DFT results

Q: What does HSE06 give for a scandium–nitrogen defect pair (Sc_Ga–N_i) in GaN (gallium nitride) (charge 0, spin 1/2, about C1 symmetry, nucleus: Ga with 4 N at 1.91 to 1.96 Å, 4.39 Å from the atom with the most spin)?
A: The nuclear quadrupole coupling constant (NQCC) of gallium-69 is 7.49 MHz, the quadrupole asymmetry parameter is 0.37, the site spin magnetisation (Voronoi-cell integration) is 0.002 electrons, the s-projected spin magnetization within the atom's PAW sphere is 0.001 electrons and the site-projected net spin of p character (PAW sphere) is 0.002 electrons.

Q: What does HSE06 give for Sr on Ga's site in beta-Ga2O3 (C2/m) (charge +2, spin 3/2, on the Ga site with 6 O at a mean 2.00 Å, about Cs symmetry, nucleus: Ga with 4 O at 1.81 to 1.87 Å, 3.89 Å from the atom with the most spin, mean of 2 alike) (remark: a lower, rearranged state exists; a state with opposed spins is lower; the ground state is unsure; the sign means little, as η is near 1)?
A: The nuclear quadrupole coupling constant (NQCC) of gallium-69 is -31.0 MHz and the quadrupole asymmetry parameter is 0.93.